Simulation summary

Calculations on K3Ag2MnBr9 (#164) with r2SCAN+U+rVV10 yield an energy of formation of -1.16 eV per atom.

Calculations on Ag3Zn7Ga2 (#10) with r²SCAN yield an electrons per atom (filled shells, Ag 4d) of 9.8, a band centre from the Fermi level (filled shells, Ag 4d) of -5.37 eV, an electrons per atom (filled shells, Zn 3d) of 10, a band centre from the Fermi level (filled shells, Zn 3d) of -7.94 eV, an electrons per atom (filled shells, Ga 4s) of 1.5 and a band centre from the Fermi level (filled shells, Ga 4s) of -6.42 eV.